| compound | system | theory | remark | result |
|---|---|---|---|---|
| initially adsorbate-free TiN(100) slab with O added at an areal density of 8.4 nm⁻² | recoil ejection of TiO from the surface, single trajectory, E_recoil = 13.85 eV, TiO with its bridging ligands kicked collectively along the outward normal, 5 Ti–N + 1 O–Ti bonds to the surface, Ti depth 1.80 Å below the top atom, cell area 0.71 nm², 0 K | r2SCAN molecular dynamics | - | ΔPE at 83.65 fs 8.62 eV; ΔPE at 104.53 fs 9.40 eV; ΔPE at 124.18 fs 9.47 eV; ΔPE at 152.25 fs 9.98 eV; ΔPE at 183.1 fs 9.47 eV |
| reconstructed amorphous SiO2 with OH, plus 1.4 HCl per nm² | recoil ejection of H2O from the surface, single-trajectory MD, 1.096 eV outward-normal recoil of the intact H2O, which has no covalent bonds to the surface and its O 2.30 Å below the highest atom, 1.45 nm² cell, 0 K | r2SCAN molecular dynamics | may be off, as the trajectory didn't conserve energy well; a learned potential made the glass | ΔPE at 16.3 fs 0.09 eV; ΔPE at 31.3 fs 0.18 eV; ΔPE at 47.8 fs 0.24 eV; ΔPE at 65.09 fs 0.32 eV; ΔPE at 83.91 fs 0.44 eV; ΔPE at 104.91 fs 0.62 eV |
| H-passivated Si(100) (2×1), one H per dimer atom, after 6.8 per nm² of H-to-F exchange | one impact of a neutral 25 eV Ar atom, impinging along the normal, aimed 0.1 Å from the highest Si, with the line 0.59 Å from an F atom 1.5 Å over the top and 0.10 Å from an Si atom in the top level, surface at 0 K, depths below the host's highest atom (above it negative) | r2SCAN molecular dynamics | one trajectory, not a mean | ΔPE at 285.9 fs 10.33 eV; ΔPE at 369.9 fs 10.09 eV |
| rearranged form of amorphous Al2O3 with OH, then modified (OH replaced by Cl: 5.4 per nm²) | recoil ejection of AlCl2 from the surface, kick along the outward normal to the group AlCl2 as a whole, which has 2 Al-O bonds to the surface and whose Al lies 1.77 Å below the highest atom, 1.11 nm² cell at 0 K, one trajectory after a recoil of 23.68 eV | r2SCAN molecular dynamics | a learned potential made the glass | ΔPE at 61.57 fs 9.61 eV; ΔPE at 72.07 fs 10.63 eV; ΔPE at 82.57 fs 11.10 eV; ΔPE at 94.57 fs 11.16 eV |
| reconstructed, initially unterminated m-HfO2(001) with 2 F substituting for each O (0.9 per nm²) | recoil ejection of HfF from the surface, single trajectory, E_recoil = 18.98 eV, HfF with its bridging ligands kicked collectively along the outward normal, 5 Hf–O + 1 F–Hf bonds to the surface, Hf depth 1.20 Å below the top atom, cell area 1.06 nm², 0 K | r2SCAN molecular dynamics | - | ΔPE at 13.65 fs 2.10 eV; ΔPE at 24.95 fs 4.21 eV; ΔPE at 39.68 fs 6.00 eV; ΔPE at 55.91 fs 8.05 eV; ΔPE at 73.56 fs 9.72 eV; ΔPE at 95.94 fs 11.03 eV |
| Si0.5Ge0.5(100)(2×1) with one H at each end of every dimer, after taking up 3.3 × 10¹⁴ HCl/cm² | recoil ejection of Cl from the surface, 4.246 eV Cl recoil perpendicular to and away from the surface, outermost site, 1 Cl–Si surface bond, cell area 1.22 nm², 0 K, one run | r2SCAN molecular dynamics | - | ΔPE at 10.69 fs 0.54 eV; ΔPE at 23.46 fs 1.35 eV; ΔPE at 38.86 fs 1.98 eV; ΔPE at 78.46 fs 2.59 eV; ΔPE at 135.66 fs 3.14 eV |
| clean W(110) + 4.7 O/nm² | recoil ejection of W from the surface, surface-normal outward recoil, Er = 12.58 eV, W with 10 W-W / 2 W-O bonds to the surface, 1.15 Å below the topmost atom, lateral cell 0.85 nm², 0 K, one trajectory | r2SCAN molecular dynamics | - | ΔPE at 15.43 fs 1.57 eV; ΔPE at 32.27 fs 3.33 eV; ΔPE at 47.24 fs 4.71 eV; ΔPE at 68.24 fs 6.14 eV; ΔPE at 89.24 fs 7.62 eV; ΔPE at 116.24 fs 9.44 eV |